Formula & Space group & Case & Theory & Remark & Result \\
\hline
reactant complex of the gas-phase reaction Al(CH3CH(CH3)O)(CH3)2 + Si(OH)2(OSiH3)2 → Al(OSi(OH)(OSiH3)2)(CH3)2 + CH3CH(CH3)OH & - & singlet; second reactant: a molecular model of a geminal silanol; surface modeled: silica & ωB97X-D3(BJ) & - & relative entropy at 298 K and 1 bar (vs. separated reactants) -229.1 J/(mol K); Al–O bond length (additional bond between the reactants) 1.99 Å; bond order (Mayer) of the additional Al···O bonding interaction between the reactants 0.47; sum of Hirshfeld charges on the atoms of the first reactant -0.12 e \\
AlH(CH₃)Cl(ads) → AlH(CH₃)(ads) + Cl(ads) on IrAl(110) with mixed Al/Ir termination & - & - & harmonic transition-state theory on optB88-vdW//rev-vdW-DF2 & the same calculation in rev-vdW-DF2 missed its lab check on barriers; a bond is so stretched that an adsorbate may be little more than its pieces & log10 of the rate constant of the forward reaction in s⁻¹ at 200 °C 9.5; log10 of the rate constant of the forward reaction in s⁻¹ at 300 °C 10.0; log10 of the rate constant of the forward reaction in s⁻¹ at 400 °C 10.4; log10 of the reverse rate constant in s⁻¹ at 300 °C, per site at unit coverages 11.9 \\
abstraction reaction GeCl₄ + CH₃ → GeCl₃ + CH₃Cl in the gas phase & - & - & r²SCAN-D4//ωB97X-D3(BJ) & - & 298 K reaction enthalpy 36.4 kJ/mol \\
amorphous oxide with a metal composition of In:Ga:Zn = 3:1:1 & - & O atom (of those within 4 Å) whose 1s level changes most at an O vacancy (charge 0) & LAK with a full core hole on r²SCAN geometries & such values missed their lab check; a learned potential made the glass; some sites may ionize in a larger cell; some sites include a lasting rearrangement of the glass & O K-edge XANES onset energy shift with respect to the same atom in the defect-free host, 16-site average -0.30 eV; shift in the O K-edge onset energy relative to the same atom in the defect-free structure, lowest value among 16 sites -0.81 eV; O K-edge XANES onset shift vs. the same atom without the defect (max of 16 sites) -0.03 eV; site-to-site variation in the shift of the oxygen K-edge onset (1σ, 16 sites) 0.24 eV; shift of the onset of the O K-edge absorption (relative to the same atom without the defect, mean over the 3 sites where it's bonded to 3 In) -0.40 eV; mean shift of the O K-edge absorption onset for the 3 sites coordinated by 3 In and 1 Ga, relative to the same atom in the defect-free structure -0.49 eV \\
hydroxylated m-HfO₂(-111) slab with 2.3 singly coordinated and 2.3 bridge-bonded OH groups per nm² of surface & - & surface O atom (bonded to H and 2 Hf; 0.3 Å below the adsorbate-free surface's top heavy atom) beside intact adsorbed CO, at a coverage of 0.76/nm² & r²SCAN+rVV10 & - & d_O-H 0.96 Å; shortest O–Hf bond length 2.19 Å; max. O-Hf bond distance 2.29 Å \\
hydrogen-terminated germanium (110) with one Ge-H bond per top-layer atom & - & etch step (*Ge)(*GeH)2GeH + HF(g) + H2O(g) → (*Ge)(*GeH)2GeF + H2(g) + H2O(g) (HF replacing H, with H2O as the proton's relay), cell area 1.36 nm² & r²SCAN+rVV10 & not checked against measurements & ΔE_ads of the co-adsorbed reactant pair (negative if favorable) -0.69 eV; E(separated products) − E(separated reactants) -0.42 eV; energy change on forming the adsorbed products from the separated reactants -0.79 eV; total desorption energy of the two gaseous products 0.37 eV \\
N₂H₄* → NH₂NH* + H* on Ni(111) & - & - & rev-vdW-DF2 & this method missed its lab check & forward activation barrier from the adsorbed reactant 0.92 eV; apparent activation barrier, referenced to the gas-phase reactant -0.37 eV \\
GaAs (F-43m) with Si on 3.7% of the Ga sites (8.1×10²⁰ cm⁻³) & - & periodic array of neutral dopants, at the undoped r2SCAN lattice, no spin-orbit coupling & TASK on r²SCAN geometries & not checked against measurements & doping-induced shift of the lowest level of the split conduction band edge -0.164 eV; unfolded spectral weight of the lowest component of the split conduction band minimum 81 %; ΔE of the second-lowest split CBM level (doped minus undoped) 0.273 eV; fraction of conduction-band-edge spectral weight in the second lowest of the split levels 18 % \\
slab model of the orthorhombic Pca21 ZrO₂ (001) surface (free-standing, 8 cation layers) & - & 1 O²⁻ relocated to the positive face from the negative face for every 53 Å², 1 by 2 surface cell, polar direction parallel to c & r²SCAN+rVV10 & not checked against measurements; the k-mesh can miss a band edge & E_vac − E_CBM(bulk) at the positive polar face 3.34 eV; electron affinity χ of the negatively poled surface, referenced to the bulk conduction band minimum 3.47 eV \\
tetragonal (P42/nmc) Hf₀.₅Zr₀.₅O₂:Dy with Dy at a cation-site fraction of 18.8% and compensating V_O at an O-site fraction of 4.69% & - & zero pressure, one Hf₁₃Zr₁₃Dy₆O₆₁ SQS & DFT (LDA) & the same calculation in r2SCAN+rVV10 missed its lab check; the tetragonal cell is distorted, and is tetragonal only on average; nearer to cubic than to tetragonal & εr^S (static, mean) 28.2; smallest principal value of εr^S (static) 25.8; second-largest principal static permittivity at constant strain 27.4; largest principal static dielectric constant at fixed strain 31.4 \\
CuAl & C2/m & jump of one host Al atom into a neighboring Al vacancy, 2.88 Å jump with fractional vector -0.12, 0, -0.5, from the 2d Al site to the 4i Al site whose nearest neighbor is Cu at 2.50 Å, cell with β = 125° & PBEsol + a wind-force scattering model & the same calculation in r2SCAN missed its lab check & wind effective valence times resistivity, K, with the current parallel to the atomic jump (negative sign for a wind force along the electron flow) -52 micro-ohm cm \\
Hf₀.₅Zr₀.₅O₂ (polar orthorhombic, No. 29) doped with La and Ta on 3.12% and 3.12% of the cation sites respectively & - & 0 GPa, one Hf₁₅Zr₁₅LaTaO₆₄ quasirandom supercell, spatially uniform +P to −P switching, tetragonal pathway & r²SCAN+rVV10 & this method missed its lab check; real films switch at far lower fields & theoretical intrinsic coercivity from the steepest slope of the polarization-reversal path, forward 13.7 MV/cm; intrinsic switching field from the maximum slope of the energy path, backward 13.3 MV/cm \\
2H-WSe₂ & - & pair made of hydrogen at an interstitial site and chlorine on the selenium site, 2H polytype, at the measured lattice, charge 0, atom: Cl with 2 W at 2.54 Å and 2 Se at 2.93 Å, part of the defect & r²SCAN ΔSCF & such values missed their lab check, which had only other elements & Cl 2p core-level binding energy shift relative to substitutional Cl on the Se site in charge state +1 -2.06 eV; initial-state Cl 2p binding-energy shift with respect to the Cl_Se defect with charge +1 -2.02 eV; final-state contribution to the Cl 2p core-level shift relative to Cl on the Se site in charge state +1 -0.04 eV \\
single gas-phase pair of neutral Cl and Bi atoms & - & spin treatment: unrestricted, state: lowest found & scalar-relativistic r²SCAN & spin-contaminated, so the true ground state's may differ & net number of unpaired electrons at 0.6 Å 2 \\
CH₂CHCCH(ads) → CHCHCCH(ads) + H(ads) on CoSi₂(110) with mixed Co/Si termination & - & - & optB88-vdW//rev-vdW-DF2 & not checked against measurements & ΔrE for separately adsorbed species -0.03 eV \\
formation of [NbF₆]⁻ and H₂O from [NbF₅(OH)]⁻ and HF in aqueous media & - & - & r²SCAN-D4/SMD//B3LYP-D4 with no outer waters & not checked against measurements, and ωB97M-V/SMD's mean absolute error on binding constants is 8.1 log units & base-10 logarithm of the equilibrium constant at 25 °C 7.7 \\
near-interfacial V_O in model 2 of an amorphous SiO₂/InGaZnO₄ bilayer, both layers amorphous & - & 6.6 Å deep in a-InGaZnO₄ from interface 1, bonded to 3 Ga and 1 In, for EF at the valence band edge of a-InGaZnO₄ and O₂ molecules as the reservoir & HISS & one site in one model; not checked against measurements & E_form(q = +1) 2.68 eV; E_form(q = 0) 5.15 eV \\
single gas-phase pair of neutral Se and Bi atoms & - & lowest-energy electronic solution found, classical scattering integral over the repulsive part of the pair potential, Se impact on Bi at rest, energy as E_lab & scalar-relativistic r²SCAN & not checked against measurements & nuclear stopping cross section at 138 eV 291 eV Å²; nuclear stopping cross section at 413 eV 560 eV Å²; nuclear stopping cross section at 1378 eV 1060 eV Å²; nuclear stopping cross section at 4134 eV 1740 eV Å² \\
gas-phase dissociative ionization e⁻ + ReO(NMe2) → Re(NMe2)⁺ + O + 2 e⁻ & - & - & PBE0-D3(BJ)//ωB97X-D3(BJ) & not checked against measurements; a ground state's spin is unsure & reaction threshold energy from thermochemistry at 0 K 13.42 eV \\
gas-phase dissociation HfF4(NMe3) → HfF4 + NMe3 & - & - & B2GP-PLYP-D3(BJ)//ωB97X-D3(BJ) & not checked against measurements & BDE(0 K) 1.33 eV \\
amorphous Al2O3 with 7.2 OH per nm² & - & tetrakis(dimethylamido)molybdenum adsorbed on a full inhibitor layer of aniline (bound by aniline + OH* → C6H6N* + H2O; 4.5 per nm²), 1.11 nm² cell, gas at 10 Pa & transition-state theory on optB88-vdW//r²SCAN+rVV10 & not checked against measurements; one patch of a glass that a learned potential made; the slab has a lower form; with estimated vibrations & log₁₀ of the equilibrium fractional surface coverage of the undissociated molecule at 250 °C, reactions excluded -7.2 \\
O-site N dopant in amorphous InGaZnO (In/Ga/Zn = 2/1/1) & - & O site, original bond lengths 1.87 Å (Ga), 2.05 Å (In), 2.14 Å (In), Fermi energy at the CBM, relative to ½N₂ and ½O₂ & DD-PBE0 & a learned potential made the glass; not checked against measurements, and a related check on crystals missed; a single hole may be bound too weakly; one site in one model & E_form, charge state 0 4.57 eV \\
β-SiC & - & gold at an interstitial site, most stable configuration on the diffusion path & DFT (r2SCAN) & not checked against measurements & lowest principal value of the elastic dipole tensor for q = +1, EF = E_VBM (positive = expansive) 24.5 eV; intermediate principal component of the defect elastic dipole in charge state +1, Fermi energy at the valence-band maximum, positive for a defect that expands the host 25.3 eV; highest elastic dipole principal value for the defect with charge +1, Fermi level at the top of the valence band (expansion positive) 25.9 eV \\
aqueous B(OH)₂-OSi(OH)₃ + H2O reaction with HF assistance (B-O cleavage, borosilicate glass cluster model) & - & extra explicit waters: 3, etchant: 1 M, mechanism: associative & r²SCAN-D4/SMD//B3LYP-D4 & this method missed its lab check; the change with temperature is unreliable & log₁₀(k_TST/s⁻¹) per bond (80 °C, [etchant] = 1 M) 4.6 \\